At the DFT-r2SCAN level, Br solute atom at an S lattice site near the I2 SF on (0001) of cadmium(II) sulfide (P63mc) (net charge +1 e) shows a Bader charge of Br (on the site nearest the fault plane) of -0.59 e, a distance from Br to its nearest atom (on the site nearest the fault plane) of 2.858 Å, a Bader charge of Br (far from the fault) of -0.59 e and a distance from Br to its nearest atom (far from the fault) of 2.856 Å.
According to rev-vdW-DF2, the reaction MoOBr2* → MoOBr* + Br* on Mo/N-terminated β-Mo2N(001) has a Mo-Br distance in the transition state (breaking bond) of 3.22 Å, a magnitude of the transition state's imaginary frequency (rigid slab) of 70 cm-1, a net Bader charge on the adsorbate in the transition state of -1.02 e and a zero-point correction to the forward barrier of -0.01 eV.
At the HISS level, O on C's site next to a vacancy of Si in 4H-SiC (P63mc) (on the hexagonal site of C and the quasi-cubic site of Si, net spin 2 μB at charge 0 and 1 μB at charge -1) (remark: such barriers missed their lab check, and real ones can be far lower) shows a Marcus capture barrier (electron capture at charge 0) of 0.58 eV and a Marcus capture barrier (hole capture at charge -1) of 2.17 eV.
According to transition-state theory on rev-vdW-DF2//r²SCAN+rVV10, SnCl4 adsorbed on Si(100)-(2×1), with one Cl on each dimer atom (1.18 nm² cell, gas at 10 Pa) (remark: not checked against measurements) has a log10 of the equilibrium fractional coverage by the intact molecule, ignoring reactions (250 °C) of -10.1.
According to B3LYP-D4/C-PCM, the second transition state in the aqueous cleavage of the Si-N bond of Si(NHSiH3)2F-NHSiH3 (a cluster model of silicon nitride) by F⁻ with NH4⁺ (3 further explicit waters, etchant at 1 mol/L, its parts already together, associative path; at this point: H transfer) has a Si-N distance (bond to the leaving group) of 1.822 Å and a magnitude of the imaginary frequency of 1012 cm-1.
According to r²SCAN+rVV10, the ligand transfer F* + Al(CH3)3 → CH3* + AlF(CH3)2, which hands CH3 to the added Hf atom (originally bonded to 6 F) on HfF4(100) with one added HfF4 unit (1.52 nm² cell) has a zero-point correction to the activation barrier (from the adsorbed state) of -0.04 eV, a zero-point correction to the transition-state energy (relative to the separated reactants) of 0.01 eV, a zero-point correction to the adsorption energy before reaction of 0.06 eV and a zero-point correction to the reaction energy (from the separated reactants to the separated products) of -0.01 eV.
According to harmonic transition-state theory on rev-vdW-DF2, the reaction ScCpCl* → ScCl* + (Cp)* on Sc/Si-terminated ScSi(010) (axes c < a < b) (remark: this method missed its lab check on barriers; the program warned about an electronic state; a much lower path may exist) has a log10 of the forward rate constant in s⁻¹ (200 °C) of -2.9, a log10 of the forward rate constant in s⁻¹ (300 °C) of 0.0, a log10 of the forward rate constant in s⁻¹ (400 °C) of 2.1 and a log10 of the backward rate constant in s⁻¹ (300 °C, per site at unit coverages) of 8.4.
At the optB88-vdW on rev-vdW-DF2 geometries level, an ordered monolayer of the thiol C18H38S (R-SH → RS* + ½ H2, R = octadecyl) on adsorbate-free Rh(111) surface (molecules packed at 5.36 per nm², 1 to a cell) (remark: this kind of calculation missed its lab check; such changes were mostly too negative; noisy by about 0.05 eV) shows a change in work function on coating of -1.98 eV.
At the r²SCAN on r²SCAN+rVV10 geometries level, the reaction Si-F + NH3 → Si-NH2 + HF of one molecule with one Si-F bond in fluorine-doped silicate glass (SiOF) with 7 at% F (Si36F8O68 supercell) (at one 1.58 Å bond picked for a low transition state, with the attacked Si bonded to F at 1.58, O at 1.60, O at 1.61 and O at 1.62 Å, and the leaving F to Si at 1.58 Å, the 2nd of 2 such) (remark: not checked against measurements; the glass is a bond-switching model) shows an energy of the molecule beside the bond before it reacts (relative to the free gas and the empty glass) of -0.31 eV.
According to RPBE-D3//r²SCAN+rVV10, Br2/fluorinated α-Al2O3(0001) (15.3 bridging F nm⁻²) (intact molecule, surface coverage 0.73 nm^-2) (remark: not checked against measurements) has an adsorption energy (negative if bound) of -0.22 eV.
According to transition-state theory on r²SCAN+rVV10, bis(cyclopentadienyl)dihydridomolybdenum adsorbed on Cu(111) (clean surface) (0.88 nm² of surface per supercell) has a Arrhenius activation energy of molecular desorption (250 °C) of 1.39 eV, a log10 of the prefactor of molecular desorption in s⁻¹ (250 °C) of 17.2, a log10 of the rate constant of molecular desorption in s⁻¹ (150 °C) of 0.7, a log10 of the rate constant of molecular desorption in s⁻¹ (250 °C) of 3.8, a log10 of the rate constant of molecular desorption in s⁻¹ (350 °C) of 6.0 and a log10 of the rate constant of molecular desorption in s⁻¹ (450 °C) of 7.5.
At the PBE0-D3(BJ)//ωB97X-D3(BJ) level, bond scission in a free InCl(OH) molecule to form InCl and OH (remark: not checked against measurements) shows a bond dissociation energy at 0 K of 1.60 eV.